Calculated properties

Cr on Hf's site in free-standing monolayer 1T-HfS2
functional: HSE06
remark: such sites, shapes and spins missed their lab check
net spin magnetic moment (q = -1): 3 μ_B
shortest Cr–S interatomic distance at charge -1: 2.47 Å
Bader charge of the Cr atom in charge state -1: 1.44 e

the gas-phase reaction Cu(NEtMe) → Cu + NEtMe
functional: r2SCAN-D4//PBE0-D3(BJ)
remark: not checked against measurements
bond dissociation enthalpy at 298 K: 194.3 kJ/mol